Simulation summary

compound; functional; work of separation [J/m^2]; shortest interatomic distance across the interface [angstrom]; interface dipole [eV]
film of RbNdO2(0001) on hexagonal MoS2(0001); r2SCAN+rVV10; 0.300; 3.37; -2.70
Pnma MoO3(100) on Pm-3m LaAlO3(110); r2SCAN+rVV10; 0.405; 2.68; 0.403